Calculated properties

compound, symmetry, case, method, remark, result
orthorhombic strontium stannate, #63, "O vacancy, site 4c at 0 0.93 0.25", r2SCAN with HSE06 band edges, -, unpaired electron count at charge +2 0.00; unpaired electron count at charge +1 1; unpaired electron count at charge 0 0.00
hexagonal MgNa6S4, #186, "S-site P, site 2b at 1/3 2/3 0.06", r2SCAN with HSE06 band edges, -, unpaired electron count at charge +3 0.00; unpaired electron count at charge +2 1; unpaired electron count at charge +1 0.00; unpaired electron count at charge 0 1; unpaired electron count at charge -1 0.00
monoclinic CuBSeS, #9, S vacancy, r2SCAN with HSE06 band edges, -, unpaired electron count at charge +2 0.00; unpaired electron count at charge 0 0.00; unpaired electron count at charge -1 1; unpaired electron count at charge -2 0.00
orthorhombic ZnCaO2, #33, "O vacancy, site 4a at 0.1 0.14 0.45", r2SCAN with HSE06 band edges, further charges may be stable, unpaired electron count at charge +2 0.00; unpaired electron count at charge +1 1; unpaired electron count at charge 0 0.00
rutile TiO2, P42/mnm, Rh on Ti's site, r2SCAN with HSE06 band edges, further charges may be stable, unpaired electron count at charge +1 2; unpaired electron count at charge 0 1; unpaired electron count at charge -1 0.00; unpaired electron count at charge -2 1
rhombohedral samarium oxyfluoride, #166, native O interstitial, r2SCAN with HSE06 band edges, -, unpaired electron count at charge +2 0.00; unpaired electron count at charge +1 1; unpaired electron count at charge 0 0.00; unpaired electron count at charge -1 1; unpaired electron count at charge -2 0.00
K3BAs2, C2/c, "K vacancy, site 4e at 0 0.15 0.25", r2SCAN+rVV10 with HSE06 band edges, further charges may be stable, unpaired electron count at charge 0 1; unpaired electron count at charge -1 0.00
delafossite RhCuO2, -, native Rh interstitial, r2SCAN with HSE06 band edges, -, unpaired electron count at charge 0 1
monoclinic Ga2Ag2SeS3, #5, Ga-site vanadium, r2SCAN with HSE06 band edges, -, unpaired electron count at charge +2 0.00; unpaired electron count at charge +1 1; unpaired electron count at charge 0 2
SrSc2O4, Pnma, "Fe on Sc's site, site 4c at 0.07 0.25 0.39", r2SCAN with HSE06 band edges, further charges may be stable, unpaired electron count at charge +2 3; unpaired electron count at charge +1 4; unpaired electron count at charge 0 5; unpaired electron count at charge -1 4
orthorhombic calcium indium sulfide, #66, S on the In site, r2SCAN with HSE06 band edges, further charges may be stable, unpaired electron count at charge +1 0.00; unpaired electron count at charge 0 1; unpaired electron count at charge -1 0.00
orthorhombic TaCsB2O6, #31, B-site Si, r2SCAN with HSE06 band edges, -, unpaired electron count at charge +1 0.00; unpaired electron count at charge 0 1; unpaired electron count at charge -1 0.00
trigonal bismuth triiodide, #162, Bi-site Cr, r2SCAN+rVV10 with HSE06 band edges, -, unpaired electron count at charge 0 3; unpaired electron count at charge -1 4
orthorhombic As2SO6, #18, native As interstitial, r2SCAN+rVV10 with HSE06 band edges, further charges may be stable, unpaired electron count at charge -3 0.00
wurtz-stannite CdLi2SiS4, -, "S-site N, site 2a at 0 0.69 0.34", r2SCAN with HSE06 band edges, further charges may be stable, unpaired electron count at charge +2 1; unpaired electron count at charge 0 1; unpaired electron count at charge -1 0.00
AlSiP, P3m1, "Ge on P's site, site 1c at 2/3 1/3 0.42", r2SCAN with HSE06 band edges, -, unpaired electron count at charge 0 1; unpaired electron count at charge -1 0.00